crystal	symmetry	case	method	remark	HSE06 carrier barrier min(ΔEc, ΔEv) from Si [eV]	HSE06 conduction band offset at the most stable surface relative to Si [eV]
HoFeO3	Pnma	(100) surface	band alignment (HSE06, as a correction to r2SCAN+rVV10)	about 0.3 eV less on a face of like energy; 4f levels left out	1.13	1.13